Simulation summary

compound; system; method; remark; result
SiO2 (amorphous, 4.1 surface OH per nm²); "Ti atom (in I2Ti; bonded to 2 I, and to 2 O of the surface) of the adsorbed product of the step O-H* + O-TiI3* → (O)2TiI2* + HI (earlier: TiI4 binds at O-H and loses I as HI), coverage 0.69 per nm²"; r²SCAN ΔSCF on r²SCAN+rVV10 geometries; "its lab check passed, but had no case like this; one small patch, and a learned potential made the glass; the surface is metastable, as it has a lower form; its calibration, in a metal, may not carry over; the product may have lower forms; less sure for a transition metal in a compound"; Ti 2p3/2 binding energy (referenced to the vacuum level of the adsorbate-free surface, calibrated to one measured line) 463.37 eV
bare C54-TiSi2(001); "surface Ti atom (bonded to 6 Si, and to N, O and C of the adsorbate; level with the adsorbate-free surface's top heavy atom) beside reacted Co(CO)3(NO) (split into C3CoO3 (on Si and Ti), N (on Si and Ti) and O (on Si and Ti)), coverage 0.64 per nm²"; PBEsol ΔSCF on r²SCAN+rVV10 geometries; "its lab check passed, but had no case like this; the thin slab distorts; the surface is metastable, as it has a lower form; its calibration, in a metal, may not carry over; other products may be lower"; Ti 2p3/2 core-level binding energy (CLBE, Fermi-level reference, aligned to one measured peak) 454.04 eV
TiN(111), with a full layer of NH in the places of the next N; "surface Ti atom (bonded to 3 N, and to 2 F of the adsorbate; 0.9 Å above the adsorbate-free surface's top heavy atom) beside reacted SF6 (split into F4S (with no bond to the surface) and 2 × F (on Ti)), coverage 1.08 per nm²"; PBEsol ΔSCF on r²SCAN+rVV10 geometries; "its lab check passed, but had no case like this; an idealized termination; its calibration, in a metal, may not carry over; other products may be lower"; Ti 2p3/2 core-level binding energy (CLBE, Fermi-level reference, aligned to one measured peak) 455.98 eV
bare anatase TiO2(101); "surface Ti atom (bonded to 4 O, and to 2 F of the adsorbate; 0.8 Å below the adsorbate-free surface's top heavy atom) beside reacted NF3 (split into NO (with O from the slab, with no bond to the surface) and 3 × F (on Ti)), coverage 0.86 per nm²"; HSE06 ΔSCF on r²SCAN+rVV10 geometries; "its lab check passed, but had no case like this; its calibration, in a metal, may not carry over; other products may be lower; less sure for a transition metal in a compound"; Ti 2p3/2 binding energy (referenced to the vacuum level of the adsorbate-free surface, calibrated to one measured line) 464.18 eV